Calculated properties

rev-vdW-DF2 predicts that Co(NO) adsorbed on (100)-oriented CoSi with Co/Si termination after predeposition of 15.4 Si atoms/nm² (1.17 nm² cell) (remark: the surface itself rearranges) has a net Bader charge of the adsorbate of -2.16 e, a change in surface work function after adsorption of 0.21 eV and a harmonic ν_max of the adsorbate of 760 cm-1. rev-vdW-DF2 gives adsorbed SiCl₂CH₂CHCH₂ on Si-terminated NiSi₂(111) a net Bader charge of the adsorbate of -1.22 e, an adsorption-induced work function change at a coverage of one adsorbate per 1.15 nm² of 0.01 eV and a harmonic ν_max of the adsorbate of 2970 cm-1. rev-vdW-DF2 gives CH₃NCH(ads) on TiSi(210) (Si-term., b < c < a) a net Bader charge of the adsorbate of -1.31 e, an adsorption-induced work function change at a coverage of one adsorbate per 0.97 nm² of -0.45 eV and a harmonic ν_max of the adsorbate of 2992 cm-1. r2SCAN+rVV10 predicts that atomic F adsorbed on α-cristobalite SiO2(101) with 4.9 Si-H per nm² (coverage 0.61 per nm²) (remark: at best metastable, as a reacted form is lower in r2SCAN+rVV10; a bond of the surface opens) has a net Bader charge of the adsorbate of -0.87 e, a vacuum-level change caused by the adsorbate of 0.20 eV and an absolute value of the Hirshfeld magnetic moment on the adsorbate of 0.00 Bohr magnetons. r2SCAN+rVV10 gives WCl₅ on the bare CoSi₂(111) surface, terminated by a complete Si-Co-Si trilayer (coverage 0.91 per nm², intact) (remark: at best metastable, as a reacted form is lower in r2SCAN+rVV10) a net Bader charge of the adsorbate of -1.30 e, a Φ(with adsorbate) − Φ(without adsorbate) of 0.29 eV and an absolute value of the Hirshfeld magnetic moment on the adsorbate of 1.26 Bohr magnetons. r2SCAN+rVV10 predicts that HfCp(NMe2)3 adsorbed on Si(111), with one H on each top Si atom (coverage 0.87 per nm², intact) has a net Bader charge of the adsorbate of 0.00 e and a vacuum-level change caused by the adsorbate of -0.17 eV. r2SCAN+rVV10 predicts that SiH2 adsorbed on β-Si3N4(0001) with 6.0 NH2 and 6.0 NH per nm² (coverage 0.67 per nm², intact) has a net Bader charge of the adsorbate of -0.01 e and a vacuum-level change caused by the adsorbate of 0.92 eV. rev-vdW-DF2 predicts that Ti(CH3C(CH2)CH3)CpCl2 adsorbed on Al-terminated Al3Ti(110) (remark: some starts fell apart, so it may be short-lived) has a net Bader charge of the adsorbate of -2.49 e, an adsorption-induced work function change at a coverage of one adsorbate per 1.87 nm² of -0.10 eV and a harmonic ν_max of the adsorbate of 3137 cm-1.